Simulation summary

1. tetragonal SrY3Mg4 [P4/mmm]: r2SCAN unscreened plasma energy of free electrons 3.19 eV, least unscreened plasma energy over polarisations 3.10 eV, lowest plasmon 10.82 eV, plasmonic quality −ε1/ε2 at 633 nm 0.28, sunlight absorbed by an opaque piece 43 %, daylight through a 10 nm film 34 %
2. tetragonal Ca3AgAu4 [P4/mmm]: r2SCAN elastic constant (C11) 97.1 GPa, elastic constant (C12) 40.1 GPa, elastic constant (C13) 54.5 GPa, elastic constant (C33) 80.9 GPa, elastic constant (C44) 27.2 GPa, elastic constant (C66) 14.0 GPa
3. Sr2OIF [Cmme]: r2SCAN+rVV10 shifted to the HSE06 gap refractive index at long wavelengths 1.84, electronic permittivity 3.37, refractive index at 589 nm 1.87, birefringence at long wavelengths 0.064, birefringence at 589 nm 0.073, Abbe number 30
4. hexagonal Sr2NiPdP2 [P-6m2]: r2SCAN interband ε2 (3 eV) 4.6, interband ε2 (5 eV) 4.9
5. orthorhombic Ba4AlSi3 [Pmm2]: r2SCAN bulk modulus 31 GPa
6. monoclinic ordered K0.4Na0.6At [C2/m]: r2SCAN+rVV10 electrons per atom (filled shells, K 3p) 6.0, band centre from the valence band top (filled shells, K 3p) -13.06 eV, electrons per atom (filled shells, At 6p) 5.7, band centre from the valence band top (filled shells, At 6p) -1.00 eV
7. orthorhombic sulphur trioxide (SO3) [Ama2]: r2SCAN+rVV10 field gradient Vzz (S) -11.1 ×10²¹ V/m², field gradient's asymmetry (S) 0.13, quadrupole coupling size (S) 18.6 MHz, highest NQR line (S) 9.31 MHz
8. monoclinic C15H18O3S [P2_1]: r2SCAN+rVV10 mean Bader basin volume (C) 9.4 Å³, mean Bader basin volume (H) 6.2 Å³, mean Bader basin volume (O) 17.6 Å³, mean Bader basin volume (S) 6.8 Å³
9. hexagonal ScRhP [P-62m]: r2SCAN plasma frequency 2.87 eV, rms Fermi velocity 2.85 ×10⁵ m/s, resistivity times mean free path 18.8 ×10⁻¹⁶ Ω m², lowest plasma frequency 2.14 eV, highest plasma frequency 3.96 eV, resistivity times mean free path along best axis 11.9 ×10⁻¹⁶ Ω m²
10. tetragonal Sc2MgPt2 [P4/mbm]: r2SCAN resistivity times mean free path along worst axis 14.9 ×10⁻¹⁶ Ω m²
11. Hf3ZrRh4 [R-3m]: r2SCAN nearest neighbours (Hf–Rh) 2.65 Å, nearest neighbours (Zr–Rh) 2.90 Å
12. cubic ScMgAuZn [F-43m]: r2SCAN absorption of a small sphere in water (400 to 700 nm) 22 μm²/μm³, absorption of a small sphere in water (700 to 1350 nm) 4.9 μm²/μm³
13. rhombohedral Cs6PoO6 [R-3]: r2SCAN with spin–orbit coupling valence spin splitting 0.00 meV, valence spin splitting coefficient α 0.00 eV Å, conduction spin splitting 0.00 meV, conduction spin splitting coefficient α 0.00 eV Å
14. tetragonal Sc3ZrCu4 [P4/mmm]: r2SCAN elastic constant (C11) 146 GPa, elastic constant (C12) 80.7 GPa, elastic constant (C13) 78.7 GPa, elastic constant (C33) 149 GPa, elastic constant (C44) 46.5 GPa, elastic constant (C66) 48.6 GPa
15. LaYGa6 [P-6m2]: r2SCAN interband ε2 (3 eV) 15, interband ε2 (5 eV) 9.8
16. orthorhombic ScPtCu [Cmcm]: r2SCAN volume 15.5 Å³/atom
17. monoclinic Ba2Ga2Al [C2/m]: r2SCAN interband ε2 (3 eV) 15, interband ε2 (5 eV) 4.3
18. HoMn2O5 [Pbam]: r2SCAN+U bulk over shear modulus 1.94, longitudinal sound speed 6.68 km/s, transverse sound speed 3.69 km/s, mean sound speed 4.12 km/s, Debye temperature 554 K, minimum lattice thermal conductivity 1.6 W/(m K)
19. monoclinic CoZrBr6 [C2/c]: r2SCAN+U+rVV10 electrons per atom (filled shells, Co 3d) 7.3, band centre from the valence band top (filled shells, Co 3d) -3.23 eV, electrons per atom (filled shells, Zr 4d) 2.5, electrons per atom (filled shells, Br 4p) 5.4, band centre from the valence band top (filled shells, Br 4p) -1.66 eV
20. monoclinic Cs2PbCu2Br6 [C2/m]: r2SCAN+rVV10 field gradient Vzz (Cu) 9.90 ×10²¹ V/m², field gradient's asymmetry (Cu) 0.00, quadrupole coupling size (Cu) 52.7 MHz, highest NQR line (Cu) 26.3 MHz
21. orthorhombic Y7Au2Se2 [Imm2]: r2SCAN states at the Fermi level per eV per atom of its element (Y 4d) 0.74, states at the Fermi level per eV per atom of its element (Au 5d) 0.075, states at the Fermi level per eV per atom of its element (Se 4p) 0.037
22. orthorhombic Sc14HfAl [Amm2]: r2SCAN volume 24.0 Å³/atom
23. tetragonal RbZnIn2Br5 [I4/mcm]: r2SCAN+rVV10 distance to the next valence band 0.00 eV
24. monoclinic Ca3Rh4Sn2 [C2/m]: r2SCAN mean Bader charge (Ca) 1.38 e, mean Bader charge (Rh) -1.05 e, mean Bader charge (Sn) 0.03 e